First-principles data

rev-vdW-DF2 gives the W_Si defect 0.7 Å beneath the Si/Ti-terminated (210) surface of TiSi (b < c < a setting) a W height above the topmost atoms of the clean surface of -0.58 Å, an off-centre displacement of the tungsten atom of 0.09 Å, a nearest-neighbor W–Ti distance of 2.50 Å, a nearest-neighbor W–Si distance of 2.51 Å, a net Bader charge of W of -0.99 e and a largest shift in a host atom's position of 0.16 Å.